First-principles data

At the DFT (r2SCAN) level, a nitrogen interstitial (N<sub>i</sub>) in ordered Hf<sub>0.5</sub>Zr<sub>0.5</sub>O<sub>2</sub> (space group Pc) (ferroelectric orthorhombic phase with alternating (001) planes of Hf and Zr, q = +1) (remark: such values missed their lab check, which had only other elements) shows an initial-state Zr 3d binding-energy shift from the perfect crystal (one atom 2.1 Å from the defect's centre) of -0.22 eV, an initial-state Zr 3d binding-energy shift from the perfect crystal (one atom 3.2 Å from the defect's centre, the lower in value of 2 sorts there) of 0.16 eV and an initial-state Zr 3d binding-energy shift from the perfect crystal (one atom 3.2 Å from the defect's centre, the higher in value of 2 sorts there) of 0.29 eV. According to DFT (r2SCAN), germanium substituting for zirconium (GeZr) in monoclinic ZrO<sub>2</sub> (space group P2<sub>1</sub>/c) (charge state 0) (remark: such values missed their lab check, which had only other elements) has an initial-state Zr 3d binding-energy shift from the perfect crystal (one atom 3.2 Å from the defect's centre) of -0.06 eV, an initial-state Zr 3d binding-energy shift from the perfect crystal (one atom 3.3 Å from the defect's centre) of 0.06 eV, an initial-state Zr 3d binding-energy shift from the perfect crystal (one atom 3.4 Å from the defect's centre) of 0.00 eV, an initial-state Zr 3d binding-energy shift from the perfect crystal (one atom 3.5 Å from the defect's centre) of 0.01 eV, an initial-state Zr 3d binding-energy shift from the perfect crystal (one atom 3.6 Å from the defect's centre, the lower in value of 2 sorts there) of -0.21 eV and an initial-state Zr 3d binding-energy shift from the perfect crystal (one atom 3.6 Å from the defect's centre, the higher in value of 2 sorts there) of -0.12 eV.